[DFT-r2SCAN] MgVO₃ [Cmcm]: percentage of the positive CTE contribution offset by negative-Grüneisen modes at 300 K (r2SCAN) = 72 %, direction-averaged CLTE at 300 K (full QHA with r2SCAN) = 1.4 10⁻⁶/K
[r2SCAN+rVV10, without spin-orbit coupling, over all directions] InSbTe3 [R3m]: electron band mass = 0.21 m_0
[DFT-r2SCAN] SrNiRh [Imma]: bulk modulus = 98 GPa
[DFT-HSE06] hexagonal Bi2Ge2Te5 [P-3m1]: calculated bandgap energy = 1.03 eV